Computed values

At the r2SCAN level, Ca2Ge (Fm-3m) shows an electronic dielectric permittivity ε_el (r2SCAN meta-GGA) of 9.80.

At the r2SCAN+D4 level, hafnium trisulfide (HfS₃) (P2₁/m, #11) shows a largest principal value of the lattice thermal conductivity tensor at room temperature from r²SCAN with van der Waals interactions of 25.1 W/(m K).

According to r2SCAN, Au₂Ca₃Ge₃ (Cmcm, #63) has a density of 6.88 g/cm3, a decomposition energy (negative if stable) of 30 meV per atom, an E_coh per atom of 3.84 eV atom⁻¹ and a DOS at E_F of 0.34 per eV per atom.

According to r2SCAN, SmV2O6(IO3) (Pbcm) (remark: 4f moments left out) has a magnetic moment of 0.00 μB per atom.

At the r2SCAN+rVV10 level, SnRhLa (P6̄2m, #189) shows a density of 8.78 g/cm3, a decomposition energy (negative if stable) of -63 meV per atom, an E_coh per atom of 5.46 eV atom⁻¹ and a DOS at E_F of 0.81 per eV per atom.

At the r2SCAN+rVV10 level, AlMg₂AgTe₄ (I4̄2m, #121) shows a mean atomic volume of 31.8 Å³/atom.

At the a fit to the RPA's screening (on r2SCAN's bands) level, Sr₃Si₂As₄ (C2/c, #15) shows a screening wave vector of 1.18 Å⁻¹.

According to r2SCAN, Mo₂Ti₂C₃ (R3̄m, #166) has a heat of formation of -0.63 eV atom⁻¹.

At the r2SCAN level, the (001) surface of TaMo7 (Immm) shows a specific surface energy of 3.04 J m-2.

At the r2SCAN+rVV10 level, CuPrSrSe₃ (Pnma, #62) (remark: 4f levels left out) shows a calculated band gap of 1.22 eV.

According to r2SCAN, the (110) facet of AlFe₁₄V (Cmmm, #65) has a specific surface energy of 2.56 J m-2.

At the Boltzmann equation in r2SCAN, with Mg's mass set to 72.6 level, chalcopyrite magnesium germanium arsenide (temperature: 300, mass of: Mg, mass: 72.6) shows a r2SCAN Boltzmann-transport lattice thermal conductivity κ_lat at room temperature, averaged over x, y and z, with the mass of one element artificially changed of 11.96 W/(m K), a maximum directional κ_L at room temperature from the r2SCAN phonon Boltzmann transport equation with one element's mass modified of 12.15 W/(m K), a minimum over directions of the lattice thermal conductivity κ_l at room temperature from r2SCAN Boltzmann transport with mass substitution on one element of 11.87 W/(m K), a lattice thermal conductivity anisotropy κ_max/κ_min at room temperature with one element's mass changed (BTE, r2SCAN) of 1.02, a κ_lat (avg., isotopically pure, 300 K, r2SCAN-BTE, mass of one element modified) of 12.29 W/(m K) and a mean relative phonon linewidth at room temperature (BTE, r2SCAN, one element's mass changed) of 0.78 %.

According to HSE06, Cu2HgSiSe4 (Pmn21) has a mean atomic volume of 22.8 Å³/atom.

At the HSE06 level, CdHg₂S₃ (Cc, #9) shows a magnetic moment of 0.00 μB per atom.

At the r2SCAN+rVV10 level, the (001) facet of Zn₂CdMg₂Te₅ (I4̄m2, #119) shows a specific surface energy of 0.47 J m-2.

At the r2SCAN level, the (310) facet of β-Mn-type Al₂Mo₃C shows a specific surface energy of 2.38 J m-2.